DFT results

compound & case & theory & remark & result \\
\hline
amorphous SiO2 with one OH group to six Si (modelled as Si36O75H6) & one N2 molecule, at one cell's bottleneck, in a ring of 7 Si and 7 O atoms, centred 2.01 Å from the nearest atom of the undisturbed glass, closest contact N to O 2.50 Å, at the transition state & r2SCAN+rVV10 & the glass is a bond-switching model & harmonic wavenumber of the guest with the glass held still (highest mode) 2490 cm-1; harmonic wavenumber of the guest with the glass held still (2nd highest mode) 290 cm-1; harmonic wavenumber of the guest with the glass held still (3rd highest mode) 230 cm-1; harmonic wavenumber of the guest with the glass held still (4th highest mode) 210 cm-1; harmonic wavenumber of the guest with the glass held still (5th highest mode) 180 cm-1 \\
amorphous SiOCN with 11 at.% H (Si₄₀O₄₀N₁₈C₁₀H₁₄ model) & one Kr atom, at one cell's lowest site, centred 2.87 Å from the nearest atom of the undisturbed glass, closest contact Kr to H 2.88 Å, at rest & r2SCAN+rVV10 & the glass is a bond-switching model & harmonic wavenumber of the guest with the glass held still (highest mode) 50 cm-1; harmonic wavenumber of the guest with the glass held still (2nd highest mode) 40 cm-1; harmonic wavenumber of the guest with the glass held still (3rd highest mode) 30 cm-1 \\
SiO₂ glass & one NH3 molecule, at one cell's bottleneck, in a ring of 9 Si and 9 O atoms, centred 2.48 Å from the nearest atom of the undisturbed glass, closest contact H to O 2.27 Å, at the transition state & r2SCAN+rVV10 & a learned potential made the glass & harmonic wavenumber of the guest with the glass held still (7th highest mode) 320 cm-1; harmonic wavenumber of the guest with the glass held still (8th highest mode) 270 cm-1; harmonic wavenumber of the guest with the glass held still (9th highest mode) 250 cm-1; harmonic wavenumber of the guest with the glass held still (10th highest mode) 170 cm-1; harmonic wavenumber of the guest with the glass held still (11th highest mode) 120 cm-1 \\
porous organosilicate glass (SiCOH) with two methyl groups to three Si (modelled as Si27C18O45H54) & one NH3 molecule, at one cell's lowest site, centred 2.77 Å from the nearest atom of the undisturbed glass, closest contact H to O 2.31 Å, at rest & r2SCAN+rVV10 & the glass is a bond-switching model & harmonic wavenumber of the guest with the glass held still (highest mode) 3560 cm-1; harmonic wavenumber of the guest with the glass held still (2nd highest mode) 3550 cm-1; harmonic wavenumber of the guest with the glass held still (3rd highest mode) 3430 cm-1; harmonic wavenumber of the guest with the glass held still (4th highest mode) 1650 cm-1; harmonic wavenumber of the guest with the glass held still (5th highest mode) 1650 cm-1; harmonic wavenumber of the guest with the glass held still (6th highest mode) 1070 cm-1 \\
a-SiC:H with 42 at.% H (modeled as Si₄₀C₄₄H₆₀) & one triplet O2 molecule, at one cell's bottleneck, in a ring of 9 Si and 9 C atoms, centred 1.66 Å from the nearest atom of the undisturbed glass, closest contact O to H 1.87 Å, at the transition state & r2SCAN+rVV10 & the glass is a bond-switching model; the search can miss sites where the gas takes an electron or reacts & harmonic wavenumber of the guest with the glass held still (highest mode) 1410 cm-1; harmonic wavenumber of the guest with the glass held still (2nd highest mode) 330 cm-1; harmonic wavenumber of the guest with the glass held still (3rd highest mode) 300 cm-1; harmonic wavenumber of the guest with the glass held still (4th highest mode) 220 cm-1; harmonic wavenumber of the guest with the glass held still (5th highest mode) 180 cm-1 \\
BPSG with an atomic ratio B:P:Si = 3:2:14 (modeled as Si₂₈B₆P₄O₇₅) & one Ne atom, at one cell's lowest site, centred 2.86 Å from the nearest atom of the undisturbed glass, closest contact Ne to O 2.88 Å, at rest & r2SCAN+rVV10 & the glass is a bond-switching model & harmonic wavenumber of the guest with the glass held still (highest mode) 90 cm-1; harmonic wavenumber of the guest with the glass held still (2nd highest mode) 60 cm-1; harmonic wavenumber of the guest with the glass held still (3rd highest mode) 40 cm-1 \\
amorphous SiBCN with 8 at.% H (Si₂₈B₂₄N₅₄C₈H₁₀ model) & one NH3 molecule, at one cell's bottleneck, centred 1.47 Å from the nearest atom of the undisturbed glass, closest contact H to N 1.93 Å, at the transition state & r2SCAN+rVV10 & the glass is a bond-switching model; for the intact gas, which may also react with the glass; the gas only turns or shifts at the saddle; counted from a lower form of the glass; a lower path may be missing & harmonic wavenumber of the guest with the glass held still (highest mode) 3670 cm-1; harmonic wavenumber of the guest with the glass held still (2nd highest mode) 3590 cm-1; harmonic wavenumber of the guest with the glass held still (3rd highest mode) 3470 cm-1; harmonic wavenumber of the guest with the glass held still (4th highest mode) 1650 cm-1; harmonic wavenumber of the guest with the glass held still (5th highest mode) 1570 cm-1; harmonic wavenumber of the guest with the glass held still (6th highest mode) 1240 cm-1 \\